Computed values

[r2SCAN + spin-orbit coupling] cubic CuSc5S8 [#216], electrons as charge carriers (remark: The undoped crystal's own electrons and holes change the coefficient by 10 μV/K or more up to 10¹⁸ per cm³ at 900 K, and the second set's often at heavier doping and lower temperature too. Those values hang on the gap, and on giving electrons and holes the same relaxation time. r2SCAN usually makes a gap too narrow. HSE06 gives these bands a gap of 2.09 eV): thermopower at 900 K for a doping level of 1e+18 cm⁻³ = -676 μV/K, thermopower at 900 K for a doping level of 1e+19 cm⁻³ = -506 μV/K, thermopower at 900 K for a doping level of 1e+20 cm⁻³ = -310 μV/K, thermopower at 900 K for a doping level of 1e+21 cm⁻³ = -131 μV/K
[HSE06 + spin-orbit coupling] rhombohedral CuPO3 [#148], electrons as charge carriers: thermopower at 900 K for a doping level of 1e+18 cm⁻³ = -615 μV/K, thermopower at 900 K for a doping level of 1e+19 cm⁻³ = -417 μV/K, thermopower at 900 K for a doping level of 1e+20 cm⁻³ = -224 μV/K, thermopower at 900 K for a doping level of 1e+21 cm⁻³ = -59 μV/K
[HSE06 + spin-orbit coupling] monoclinic Ag2Ga2Se3S [#5], electrons as charge carriers: thermopower at 900 K for a doping level of 1e+18 cm⁻³ = -392 μV/K, thermopower at 900 K for a doping level of 1e+19 cm⁻³ = -204 μV/K, thermopower at 900 K for a doping level of 1e+20 cm⁻³ = -71 μV/K
[HSE06 + spin-orbit coupling] hexagonal SrGaSbO [#186], electrons as charge carriers: thermopower at 900 K for a doping level of 1e+18 cm⁻³ = -678 μV/K, thermopower at 900 K for a doping level of 1e+19 cm⁻³ = -480 μV/K, thermopower at 900 K for a doping level of 1e+20 cm⁻³ = -285 μV/K, thermopower at 900 K for a doping level of 1e+21 cm⁻³ = -114 μV/K
[HSE06 + spin-orbit coupling] W3MoSe4S4 [P-6m2], electrons: thermopower at 900 K for a doping level of 1e+18 cm⁻³ = -577 μV/K, thermopower at 900 K for a doping level of 1e+19 cm⁻³ = -411 μV/K, thermopower at 900 K for a doping level of 1e+20 cm⁻³ = -220 μV/K, thermopower at 900 K for a doping level of 1e+21 cm⁻³ = -93 μV/K
[HSE06 + spin-orbit coupling] cubic potassium hydride [#225], free holes: thermopower at 900 K for a doping level of 1e+18 cm⁻³ = 891 μV/K, thermopower at 900 K for a doping level of 1e+19 cm⁻³ = 693 μV/K, thermopower at 900 K for a doping level of 1e+20 cm⁻³ = 495 μV/K, thermopower at 900 K for a doping level of 1e+21 cm⁻³ = 297 μV/K
[r2SCAN + spin-orbit coupling] monoclinic Al4GeO8 [#12], free holes (remark: The holes are so heavy that they may hop rather than move in bands, which the calculation assumes): thermopower at 900 K for a doping level of 1e+18 cm⁻³ = 804 μV/K, thermopower at 900 K for a doping level of 1e+19 cm⁻³ = 606 μV/K, thermopower at 900 K for a doping level of 1e+20 cm⁻³ = 407 μV/K, thermopower at 900 K for a doping level of 1e+21 cm⁻³ = 210 μV/K
[r2SCAN + spin-orbit coupling] orthorhombic Nd4O4Se3 [#38], electrons as charge carriers: thermopower at 900 K for a doping level of 1e+18 cm⁻³ = -647 μV/K, thermopower at 900 K for a doping level of 1e+19 cm⁻³ = -450 μV/K, thermopower at 900 K for a doping level of 1e+20 cm⁻³ = -258 μV/K, thermopower at 900 K for a doping level of 1e+21 cm⁻³ = -90 μV/K
[HSE06 + spin-orbit coupling] orthorhombic BaZn2(BO3)2 [#19], electrons as charge carriers: thermopower at 900 K for a doping level of 1e+18 cm⁻³ = -541 μV/K, thermopower at 900 K for a doping level of 1e+19 cm⁻³ = -344 μV/K, thermopower at 900 K for a doping level of 1e+20 cm⁻³ = -162 μV/K
[HSE06 + spin-orbit coupling] orthorhombic YNbPd2Sn2 [#31], free holes: thermopower at 900 K for a doping level of 1e+18 cm⁻³ = -95 μV/K, thermopower at 900 K for a doping level of 1e+19 cm⁻³ = 157 μV/K, thermopower at 900 K for a doping level of 1e+20 cm⁻³ = 324 μV/K, thermopower at 900 K for a doping level of 1e+21 cm⁻³ = 159 μV/K
[r2SCAN + spin-orbit coupling] cubic Rb2LiDyBr6 [#225], electrons as charge carriers: thermopower at 900 K for a doping level of 1e+18 cm⁻³ = -774 μV/K, thermopower at 900 K for a doping level of 1e+19 cm⁻³ = -576 μV/K, thermopower at 900 K for a doping level of 1e+20 cm⁻³ = -378 μV/K, thermopower at 900 K for a doping level of 1e+21 cm⁻³ = -187 μV/K
[r2SCAN + spin-orbit coupling] tetragonal CaLaON [#123], free holes (remark: The undoped crystal's own electrons and holes change the coefficient by 10 μV/K or more up to 10¹⁹ per cm³ at 600 K and up to 10²⁰ at 900 K, and the second set's often at heavier doping and lower temperature too. Those values, of which some even have their sign reversed, hang on the gap, and on giving electrons and holes the same relaxation time. r2SCAN usually makes a gap too narrow. HSE06 gives these bands a gap of 0.90 eV): thermopower at 900 K for a doping level of 1e+18 cm⁻³ = -62 μV/K, thermopower at 900 K for a doping level of 1e+19 cm⁻³ = 51 μV/K, thermopower at 900 K for a doping level of 1e+20 cm⁻³ = 259 μV/K, thermopower at 900 K for a doping level of 1e+21 cm⁻³ = 136 μV/K